DFT results

According to vdW-DF-cx, Pb$_2$Sn$_2$ZnS$_5$ (R3m, No. 160) has a density of states within about 0.2 eV of the Fermi energy of 0.031 states/eV per atom. According to PBEsol, ZrTi$_2$Pt$_3$Si$_3$ (P3m1, No. 156) (-2% biaxial strain in the (0001) plane) has an atomic volume of 16.9 Å3/atom. According to MEAM (force field), cubic niobium monocarbide has a polycrystalline longitudinal sound velocity of 8.753 km/s, a v$_t$ (polycrystal) of 4.757 km/s and a Debye temperature from elastic constants of 693.0 K. In the lab, it shows a Debye temperature of 740 K (NaCl type, from elastic constants). At the LAK level, AlAsSiS (P3m1, No. 156) (remark: doubtful: it includes the strain energy of another functional's geometry) shows a formation energy of -0.57 eV/atom.